Calculated properties

compound	symmetry	system	theory	work function [eV]
GaHfPd2	P6_3/mmc, #194	(11-20) surface	PBEsol	4.56
PtNiMg2	Fm-3m, #225	(110) surface	r2SCAN	4.12
TiHf2Ge2	P4/mbm, #127	(221) surface	r2SCAN	4.07
Co5Si	P63/mmc	(10-10) surface	r2SCAN	4.73